According to SCAN, Mg6 Pt1 Rh2 in P-3m1, No. 164 ((0001) biaxial strain, ε = -2%) has a density of states within about 0.2 eV of the Fermi level of 0.263 states/eV per atom.

At the hybrid DFT (HSE06) level, Lu4BiSbS4 in P4/mmm shows a calculated band gap of 0.00 eV.

According to LDA (VWN), SrHg5P4 in P-3m1 has a density of states within about 0.2 eV of the Fermi level of 0.277 states/eV per atom.

According to DFT-PBEsol, Pb3 Si13 in R3m, No. 160 has a volume of 23.0 Å³/atom.

At the DFT (r2SCAN) level, Cl6 Li2 Te1 in P-31c, No. 163 shows an electron effective mass of 1.67 m_e.

According to DFT-PBEsol, RbBrI6 in C2/m (on the lattice of CsBrI6) has an onset of strong absorption (10 per μm) of 1.499 eV, a reflectance at 589 nm of 43.83 %, a refractive index at 589 nm of 3.679, a refractive index at 193 nm of 2.181 and an extinction coefficient at 193 nm of 0.948.

According to RPA@r2SCAN, Bi1 F1 O1 in P3m1, No. 156 has a formation energy of -1.56 eV/atom.

According to TM, As2 Ga2 S3 Te3 in R3m, No. 160 (remark: doubtful: the average over energy may be far from the value at the Fermi level itself, and can even change the other way) has a density of states within about 0.2 eV of the Fermi level of 0.142 states/eV per atom.